Simulation summary

Formula & Space group & System & Functional & Work function [eV] \\
\hline
Ta3Tc & P4/mmm & (1 1 0)-oriented surface & r2SCAN & 4.65 \\
Cu2LaSn2 & P4/nmm & (1 0 0)-oriented surface & r2SCAN & 4.02 \\
Ru4SiV3 & R-3m & (11-26)-oriented surface & r2SCAN & 4.08 \\
AlNi3Pt4 & I4/mmm & (1 1 4)-oriented surface & r2SCAN & 4.99 \\